Computed values

formula & space group & system & theory & remark & result \\
\hline
In-Ga-Zn oxide (amorphous, 1:4:1 metal atomic ratio) & - & O atom (bonded to 2 Ga and 1 Zn; 3.31 Å from the defect) at an O vacancy holding two H (charge +2; as one H on metal and a hydroxyl; the missing O was bonded to 2 Ga and 1 Zn; nearest metals Ga at 1.9 Å, Ga at 2.2 Å, Zn at 2.6 Å, Ga at 3.0 Å and Ga at 3.6 Å) & LAK on r²SCAN geometries & such values missed their lab check; a learned potential made the glass & C_Q (e²qQ/h) of ¹⁷O 3.20 MHz \\
TaN(100) (cubic, clean, distorted) & - & N atom (bonded to 2 C and Sn; N-C 1.43 to 1.44 Å, N-Sn 2.13 Å) of intact adsorbed Sn(NMe2)4, θ = 0.65 nm⁻² & r²SCAN+rVV10 & the thin slab distorts; the surface is metastable, as it has a lower form; at best metastable, as a reacted form is lower & height above the topmost non-hydrogen atom of the adsorbate-free surface 3.0 angstrom \\
ferroelectric Pca2_1 Hf$_{0.5}$Zr$_{0.5}$O$_2$(001) film sandwiched between O-terminated RuO$_2$(100) electrodes under short-circuit conditions & - & 8 cation planes thick, ordered alloy, rutile RuO2 strained to fit the film, abrupt single-domain model, polarization counted from cubic fluorite, with 1/2 H added for each outermost cation at its top interface, polarized away from the top interface & PBEsol with a finer k-mesh on r²SCAN+rVV10 geometries & the same calculation in HSE06 missed its lab check; sensitive to spin & Φ$_n$ (P pointing away from the interface) 2.65 eV; electron SBH at the interface on the head side of the polarization vector 1.66 eV; Φ$_p$ (P pointing away from the interface) 1.37 eV; depth of the valence-band maximum below the electrode Fermi level (P toward the interface) 2.36 eV \\
slab model of the orthorhombic Pca21 Hf$_{0.5}$Zr$_{0.5}$O$_2$ (001) surface (free-standing, 8 cation layers) & - & polar axis along c, alternating Hf and Zr planes, 2 H$_2$O adsorbed on each surface and 1 H⁺ transferred from the positive to the negative surface per 26 Å² cell & HSE06 on r²SCAN+rVV10 geometries & not checked against measurements; rough, as the bare film leaves this phase & energy change per cell on H$_2$O uptake, relative to the bare film (negative if favourable) -4.530 eV \\
(101) surface of α-cristobalite SiO$_2$ bearing 2.4 trimethylsiloxy and 2.4 OH groups per nm² & - & etch step (*O)Si(CH3)3 + HF(g) + HF(g) → (*O)SiF(CH3)2 + CH4(g) + HF(g) (HF replacing CH3, with a second HF as the proton's relay), 1.63 nm^2 surface supercell & rev-vdW-DF2//r²SCAN+rVV10 & r2SCAN+rVV10 missed its lab check on barriers; a higher saddle may lie on the way & activation energy from the adsorbed state 1.80 eV; relative energy of the transition state, with the separated reactants as zero 0.46 eV; reverse barrier from the adsorbed products 2.58 eV; effective barrier including desorption, defined as the largest rise from any state to a later state 1.80 eV \\
In-Ga-Zn oxide (amorphous, 3:2:1 metal atomic ratio) & - & Ga atom (bonded to 5 O; 3.98 Å from the defect) at an O vacancy (charge 0; the missing O was bonded to 1 In and 2 Ga; nearest metals Ga at 1.5 Å, Ga at 1.7 Å, In at 2.7 Å, Ga at 3.3 Å and Zn at 3.6 Å) & r2SCAN & not checked against measurements; a learned potential made the glass; with the core hole its sign may differ & Ga 1s binding energy shift in the initial-state approximation, relative to the Ga mean in the pristine film -0.22 eV; Ga 1s binding energy shift in the initial-state approximation, relative to the same atom without the defect 0.08 eV \\
AlClF2 adsorbed on Al-terminated D023-ZrAl3(110) & - & - & optB88-vdW//rev-vdW-DF2 & the same calculation in rev-vdW-DF2 missed its lab check on binding energies & free energy of adsorption with harmonic vibrational contributions at 200 °C and 10 Pa -1.02 eV; free energy of adsorption with harmonic vibrational contributions at 300 °C and 10 Pa -0.76 eV; free energy of adsorption with harmonic vibrational contributions at 400 °C and 10 Pa -0.50 eV \\
YAG (Y3Al5O12) & Ia-3d & interstitial Ar & DD-RSH-CAM & this charge state isn't settled & nearest-neighbor Ar-O distance (charge state +4) 2.46 angstrom; nearest-neighbor Ar-O distance (charge state 0) 2.35 angstrom \\
H interstitial near the amorphous Y$_2$O$_3$/amorphous SiO$_2$ interface & - & 3.9 Å from interface 1 in a-SiO$_2$, bonded to 1 O for q = +1 and to 1 Si for q = -1 & HSE06 & one site in one model; a metastable level; this method missed its lab check & thermodynamic charge-state transition energy (+1/0) measured from the valence band top of amorphous Y$_2$O$_3$ 3.83 eV; trap level (+1/0) below E$_C$ of a-Y$_2$O$_3$ 1.33 eV; thermodynamic charge-state transition energy (+1/0) measured from the valence band top of amorphous SiO$_2$ 5.25 eV; trap level (+1/0) below E$_C$ of a-SiO$_2$ 2.22 eV \\
Mo at the coincidence interface of Cu(111) with N-terminated TiN(111) & - & substituting for Cu 0.3 Å from the interface plane, one solute atom per 0.66 nm², matched at 4:3 surface cells, rotated by 30°, TiN strained by -2.4% and -2.4% & r2SCAN & not checked against measurements; an idealized interface, with no sites tried inside the TiN; the two sides sheared, so it depends on the coverage & E$_{seg}$ relative to a substitutional site in bulk Cu (negative if bound) -1.62 eV \\
uncovered (111) face of platinum & - & Cl atom (bonded to 3 Pt of the surface) of the adsorbed product of the step TiCl4 → TiCl3* + Cl*, θ = 0.94 nm⁻² & r²SCAN ΔSCF on r²SCAN+rVV10 geometries & its lab check passed, but had no case like this; the program warned about the relaxation's electronic state; the product may have lower forms & Cl 2p3/2 binding energy (referenced to the Fermi level, calibrated to one measured line) 198.41 eV \\
4H-SiC (P63mc) with V on 6.25% of the Si sites (3.0×10²¹ cm⁻³) & - & periodic array of neutral dopants, site beside 4 C (quasi-cubic), at the undoped r2SCAN lattice, no spin-orbit coupling & TASK on r²SCAN geometries & not checked against measurements & ΔE$_V$ on doping (host-core aligned) -0.147 eV; unfolded spectral weight of the valence band maximum 83 %; V character of the VBM 1.1 %; valence band edge spin splitting (minority minus majority) -0.001 eV; ΔE$_C$ on doping (host-core aligned) -0.051 eV; remaining spectral weight at the bottom of the conduction band 82 % \\
O at the bcc W Σ5 (310)[001] symmetric tilt GB & - & 1 solute atom per 0.79 nm² & r2SCAN & only its sign was checked against measurements & change in ideal work of separation per segregant atom, Rice-Wang thermodynamic model, segregant at its most favourable site on either fracture surface (negative if embrittling) -2.81 eV; work of separation with solute minus that without, per area (solute at the most stable site of either fracture surface) -0.57 J/m² \\
a single Sb adatom at a B step (with a triangular microfacet) of Pd(111) & - & - & transition-state theory on PBEsol & the same calculation in r2SCAN+rVV10 missed its lab check on barriers; the program warned about an electronic state; the prefactor is assumed, and may be tenfold off; only a scale, as the barrier is under 3 kT & interlayer mass-transport rate per path, exchange mechanism, downward, at 25 °C 3e+11 s⁻¹; interlayer mass-transport rate per path, exchange mechanism, downward, at 100 °C 4.5e+11 s⁻¹; interlayer mass-transport rate per path, exchange mechanism, downward, at 250 °C 7.1e+11 s⁻¹; interlayer mass-transport rate per path, exchange mechanism, downward, at 400 °C 9.2e+11 s⁻¹ \\
aqueous cleavage of the Si-O bond of Si(OSiH3)2(O⁻)-OSiH3 (a cluster model of SiO2 in an alkali) by water & - & 3 additional explicit water molecules, pure water, associative mechanism & ωB97M-V/C-PCM//B3LYP-D4 & this method missed its lab check; the change with temperature is unreliable & log₁₀(k$_{TST}$/s⁻¹) per bond (pure H₂O, 80 °C) 2.7; log₁₀(k$_{TST}$/s⁻¹) per bond (pure H₂O, 160 °C) 4.3 \\
Si$_3$N$_4$ (amorphous, surface NH$_2$: 4.3 nm⁻², surface NH: 4.3 nm⁻²) & - & etch step (*N)SiF3 + HF(g) + H2O(g) → *NH + H2O(g) + SiF4(g) (HF breaking the last Si-N back bond, with H2O as the proton's relay; once the site has reacted with 2 HF), initial coordination shell of the reacting Si: 3 F at 1.58, 1.58 and 1.58 Å plus 1 N at 1.67 Å, scissile bond 1.67 Å, supercell area 1.16 nm² & RPBE//r²SCAN+rVV10 & not checked against measurements; its edge-sharing tetrahedra may be unusually reactive; one patch of a glass that a learned potential made; one site of one small amorphous model; the surface is metastable, as it has a lower form & ΔE (separated reactants → separated products) -0.52 eV; energy of the adsorbed products relative to the separated reactants -0.47 eV; total desorption energy of the two gaseous products -0.05 eV \\
Sb$_2$Te$_3$ & R$\bar{3}$m & tetradymite structure, tensile loading in the [2$\bar{1}$$\bar{1}$0] direction, all other stress components relaxed to zero & r²SCAN+rVV10 & - & gap between the layers (at 0% tensile strain) 2.976 Å; gap between the layers (at 1% tensile strain) 2.965 Å; gap between the layers (at 2.5% tensile strain) 2.937 Å; gap between the layers (at 5% tensile strain) 2.875 Å \\
tetragonal (P42/nmc) HfO2 with Sn on 6.25% of the cation sites & - & clamped to the polar phase's (111) plane at 0% biaxial strain, in its own lowest orientation, one quasi-random Hf30Sn2O64 cell & r2SCAN & the same calculation in r2SCAN+rVV10 missed its lab check & film energy relative to the polar orthorhombic phase (Pca2_1) film 70.0 meV per formula unit \\
cubic Y$_2$O$_3$ & - & interstitial manganese (Mn$_{\mathrm{i}}$) diffusion, path: the lowest for long-range travel, charge +3 & HSE06 & depends on the cell's size; a rival form or path lies close; not checked against measurements & migration volume (positive if pressure raises the barrier) -4.1 Å^3 \\
BN & F-43m & Mg on B's site next to Mg on B's site, charge 0, spin 1, about C2v symmetry, nucleus: N with 4 B at 1.53 to 1.58 Å, 4.83 Å from the atom with the most spin, mean of 2 alike & HSE06 & probably depends on the cell's size & isotropic ¹⁴N hfcc 2.10 MHz; ¹⁴N dipolar HFCC A$_{dip}$ (A∥ = A$_{iso}$ + 2A_dip) 1.91 MHz; ¹⁴N nuclear quadrupole coupling constant 0.27 MHz; quadrupolar asymmetry parameter η$_Q$ 0.37; spin density integrated over the atom's Voronoi cell 0.061 electrons; N$_s$↑ − N$_s$↓ in the atom's PAW sphere 0.003 electrons \\
bilayer of GaSe-type Ga2SSe (S-Ga-Ga-Se from the bottom) midway between AbbA BaaB and AbbA CbbC stacking & - & site order: bottom to top, uppercase = anion & r²SCAN+rVV10 & not checked against measurements & energy relative to AbbA BaaB stacking 14.28 meV per unit cell; perpendicular distance between facing atomic planes of neighbouring layers 3.365 angstrom; potential step (top vacuum minus bottom vacuum) 430.8 mV \\
cubic BP & - & lanthanum at the boron position, 1×10²⁰ defects per cm³ in the +1 charge state, 1 unpaired spin each, La displaced from the lattice site, without phonon-carrier scattering & HSE06 (partly with r²SCAN force constants) + T-matrix and Boltzmann transport & the same calculation in r2SCAN missed its lab check on dopants that give free carriers; leaves out scattering by the defect's spin or reorientation; rough, as its electronic state depends on the k-points & κ$_{ph}$ at T = 200 K 117 W m⁻¹ K⁻¹; κ$_{ph}$ at T = 400 K 80.2 W m⁻¹ K⁻¹; κ$_{ph}$ at T = 600 K 65.7 W m⁻¹ K⁻¹ \\
single titanium adatom on a free-standing 2H-WSe$_2$ monolayer compressed biaxially by 2% & - & - & r²SCAN+rVV10 & the same atoms are lower as another defect; not checked against measurements & binding energy of the free neutral atom to the sheet (positive if bound) 1.53 eV \\
dissociation of H from adsorbed BH$_2$OC(CH$_3$)(CHC(CH$_3$)(O)), leaving BHOC(CH$_3$)(CHC(CH$_3$)(O))* with H* also adsorbed, at Ir(111) & - & - & r²SCAN+rVV10//rev-vdW-DF2 & the same calculation in rev-vdW-DF2 missed its lab check; a lower, chelated state may have been missed; the barrier may be far too high, as the path may not begin at the reactant's lowest pose; an earlier saddle may be higher & transition-state energy relative to the adsorbed reactant 0.46 eV \\